Calculated properties

| Compound | Symmetry | System | Method | Maximum phase-matched d$_{eff}$ at 1550 nm [pm/V] | NLO FOM d²/n³ (phase-matched, 1550 nm) [pm²/V²] | Kurtz–Perry effective NLO coefficient d$_{KP}$ at a fundamental wavelength of 1550 nm [pm/V] | Maximum SHG coefficient d for parallel pump and harmonic polarizations at 1550 nm [pm/V] |
|---|---|---|---|---|---|---|---|
| TlNbTeO$_5$ | Cc | wavelength: 1550 | at 1550 nm, r2SCAN carried to HSE06's gap by Miller's rule | 5.41 | 3.04 | 5.69 | 7.59 |